Simulation summary

a-SiO2 (4.1 OH/nm²), reaction O-H* + HfCp(NMe2)3 → O-Hf(C5H5)(NMe2)2* + HNMe2 (HfCp(NMe2)3 = (cyclopentadienyl)tris(dimethylamido)hafnium) at a full inhibitor layer of trimethoxy(propyl)silane (bound by Si(nPr)(OMe)3 + H* → SiC5H13O2* + CH4O; 2.8 per nm²), less one molecule per cell,, in-plane cell area 1.45 nm² / r2SCAN+rVV10 (remark: not checked against measurements; from a constrained structure, not a true saddle; one patch of a glass that a learned potential made; the slab has a lower form; the top may be a constrained point on the way into the layer) / ΔE‡ relative to the separated reactants 0.04 eV / inhibitor-induced shift in transition-state energy (inhibited minus uninhibited surface, each at its best site) 1.63 eV
amorphous Si3N4 film surface with NH2 and NH site densities of 4.3 and 4.3 nm⁻², respectively, reaction [C3H4F3S]* + MoO2Cl2 → Cl* + [C3H4F3S]MoO2Cl at a full inhibitor layer of CF3C2H4SH (bound by CF3C2H4SH + NH2* → C3H4SF3* + NH3; 3.4 per nm²), in-plane cell area 1.16 nm² / ωB97M-V//r2SCAN+rVV10 (remark: not checked against measurements; from a constrained structure, not a true saddle; its edge-sharing tetrahedra may be unusually reactive; one patch of a glass that a learned potential made; the slab has a lower form; the true top may be higher) / ΔE‡ relative to the separated reactants -0.29 eV / E_TS − E_IS, with the adsorbed state as initial state (IS) 0.28 eV
pristine W(110), reaction Mo(NMe2)4 → C8H23MoN4* + H* (by C-H scission; Mo(NMe2)4 = tetrakis(dimethylamido)molybdenum) at a full inhibitor layer of bis(dimethylamino)dimethylsilane (bound by SiMe2(NMe2)2 → SiC4H12N* + C2H6N*; 1.3 per nm²), in-plane cell area 1.48 nm² / r2SCAN+rVV10 (remark: not checked against measurements) / ΔE‡ relative to the separated reactants 0.93 eV / E_TS − E_IS, with the adsorbed state as initial state (IS) 1.60 eV / inhibitor-induced shift in transition-state energy (inhibited minus uninhibited surface, each at its best site) 5.32 eV / reaction energy with the products still adsorbed, referenced to the separated reactants -0.01 eV
a-Al2O3 (7.2 OH/nm²), reaction O-H* + MoCl5 → O-MoCl4* + HCl at a full inhibitor layer of ethanethiol (bound by EtSH + OH* → C2H5S* + H2O; 4.5 per nm²), less one molecule per cell,, in-plane cell area 1.11 nm² / r2SCAN+rVV10 (remark: not checked against measurements; one patch of a glass that a learned potential made; the slab has a lower form) / ΔE‡ relative to the separated reactants -0.68 eV / E_TS − E_IS, with the adsorbed state as initial state (IS) 0.81 eV / inhibitor-induced shift in transition-state energy (inhibited minus uninhibited surface, each at its best site) 0.63 eV / reaction energy with the products still adsorbed, referenced to the separated reactants -1.43 eV / reaction energy between isolated reactants and isolated products -1.14 eV
pristine Ru(0001), reaction HfCpCl3 → C5H4Cl3Hf* + H* (by C-H scission; HfCpCl3 = trichloro(cyclopentadienyl)hafnium) at a full inhibitor layer of acetic acid (bound by AcOH → C2H3O2* + ½ H2; 7.6 per nm²), in-plane cell area 1.57 nm² / r2SCAN+rVV10 (remark: not checked against measurements; a surface atom is drawn up, over an unknown barrier; from a constrained structure, not a true saddle; the inhibitors move aside, over an unknown barrier) / ΔE‡ relative to the separated reactants 6.08 eV / E_TS − E_IS, with the adsorbed state as initial state (IS) 6.54 eV / inhibitor-induced shift in transition-state energy (inhibited minus uninhibited surface, each at its best site) 8.60 eV